DFT results

Formula, Symmetry, Functional, Remark, net magnetization [μ_B/atom]
monoclinic Al2As4Ca3, C2/c, r2SCAN+rVV10, -, 0.00
Cd5ZnO6, C2/m, DFT (r2SCAN), -, 0.00
tetragonal GeOs5Ti4, P4/m, DFT (r2SCAN), -, 0.00
Mg5Ag9, Cm, DFT (r2SCAN), -, 0.00
trigonal CoHfN2, P3m1, DFT (r2SCAN), -, 0.00
rhombohedral Hg2NTi2, R-3m, DFT (r2SCAN), -, 0.00
triclinic In14LiO24Ru, P-1, DFT (r2SCAN), the magnetic order is undecided, 0.07
orthorhombic O5PTa, Pna21, DFT (r2SCAN), -, 0.00
tetragonal AlLaO6SrTi, I-4, DFT (r2SCAN), -, 0.00
hexagonal Cu3O19Ta7, P63/m, DFT (r2SCAN), -, 0.00
Ni30OsSi9, Cm, DFT (r2SCAN), -, 0.17
tetragonal Cd2O7V2, I41md, r2SCAN+U, -, 0.00
AgMg2AlTe4, I-42m, r2SCAN+rVV10, -, 0.00
orthorhombic AgHgO4V, Pnma, DFT (r2SCAN), -, 0.00
orthorhombic CMoN2Nb2, Pmm2, DFT (r2SCAN), -, 0.00
monoclinic Bi5Nb2O12, C2/m, DFT (r2SCAN), -, 0.00